First-principles data

Mo(110), with half a layer of O in threefold hollows (2×1), surface O atom (bonded to 3 Mo, and to Mo of the adsorbate; 0.1 Å above the adsorbate-free surface's top heavy atom; one of 2 alike) beside reacted MoCl5 (split into Cl4Mo (on Mo and O) and Cl (on Mo)), coverage 0.89 per nm² by r2SCAN+rVV10 (remark: other products may be lower) -> shortest bond length O-Mo 2.05 Å, longest bond length O-Mo 2.15 Å, bond length O-Mo (to the adsorbate) 2.14 Å